compound	space group	case	theory	remark	result
bulk crystalline ZnO	P63mc	etch reaction ZnO(s) + 2 HCl(g) + PMe3(g) → ZnCl2(PMe3)(g) + H2O(g)	ωB97M-V//r2SCAN+rVV10	only r2SCAN+rVV10 has a lab check's verdict	overall ΔE per removed atom -1.00 eV
hydroxylated monoclinic ZrO2 (-111) surface with a bridging OH density of 4.5 nm⁻²	-	tetrakis(dimethylamido)zirconium adsorbed on a full inhibitor layer of acetic acid (bound by AcOH + OH* → C2H3O2* + H2O; 4.5 per nm²), less one molecule per cell,, 1.33 nm² cell	transition-state theory on ωB97M-V//r2SCAN+rVV10	not checked against measurements; with estimated vibrations	Arrhenius activation energy E_a,des for desorption of the intact molecule, T = 250 °C 1.18 eV; 150 °C rate constant for desorption as the intact molecule, as log10(k/s⁻¹) 8.3; 250 °C rate constant for desorption as the intact molecule, as log10(k/s⁻¹) 11.0; 350 °C rate constant for desorption as the intact molecule, as log10(k/s⁻¹) 12.8